formula, case, theory, remark, "log10 of net reaction events per site per second at 150 °C, disregarding competing reactions", "log10 of net reaction events per site per second at 250 °C, disregarding competing reactions", "log10 of net reaction events per site per second at 350 °C, disregarding competing reactions", "log10 of net reaction events per site per second at 450 °C, disregarding competing reactions"
"model SiOCH: methylated a-SiO₂, 2.8 Si-CH₃ nm⁻², 1.4 OH nm⁻²", "reaction OH* + imidazole → N2C3H3* + H2O, 1.45 nm² cell, gas at 10 Pa", transition-state theory on HSE06-D3(BJ)//r2SCAN+rVV10, r2SCAN+rVV10 missed its lab check on sticking probabilities; one patch of a glass that a learned potential made; the slab may have a lower form, -16.1, -13.1, -11.0, -9.5